DFT results

HSE06 hybrid DFT predicts that CdBeSe2 [#33] (remark: with a line 66% as strong at 181 cm⁻¹) has a position of the strongest Raman peak above 50 cm⁻¹ (HSE06) of 174 cm^-1.

r2SCAN meta-GGA predicts that Ni4InSb [#187] has a magnetization M of 0.00 Bohr magnetons per atom.

r2SCAN+rVV10 gives TlIn5Se7 (101) [#11] a surface energy σ of 0.40 J/m2.

r2SCAN meta-GGA predicts that NaNi2Al [#194] has a cell volume per atom of 18.5 Å^3/atom.

r2SCAN meta-GGA gives ordered Mg0.75Hg0.25O [#31] a magnetization M of 0.00 Bohr magnetons per atom.

the study of a defect (r2SCAN, against HSE06's band edges) gives Ni_Al in Ag2Al2Se3S [#5] a ΔH_f of the defect at E_F = E_VBM + E_g/2 in its most favorable growth limit of 0.72 eV and a formation energy of the defect on its preferred site (Fermi level at midgap, most favourable chemical potentials) of 0.72 eV.

a learned potential, on slabs that it relaxed and DFT didn't gives Sr2MnAs2 [#36] (face: (0 1 0)) a ⟨γ⟩_Wulff (MLIP-relaxed slabs, not DFT-relaxed) of 0.85 J/m2, a percentage area of the dominant form in the equilibrium habit, from slabs optimised with a machine-learned interatomic potential and not DFT of 31 %, a Wulff shape flatness (MLIP-relaxed slabs, no DFT relaxation) of 1.037, a Wulff shape elongation (MLIP-relaxed slabs, no DFT relaxation) of 1.02, a sphericity Ψ of the Wulff construction from slabs optimized with a machine-learned interatomic potential and not with DFT of 0.95 and a Wulff area fraction of {010} from slabs relaxed with a machine-learned potential and not with DFT of 5 %.

the study of a defect (r2SCAN, against HSE06's band edges) gives Ir_Ga in monoclinic gallium sesquioxide a ΔH_f of the defect at E_F = E_VBM + E_g/2 in its most favorable growth limit of 0.60 eV.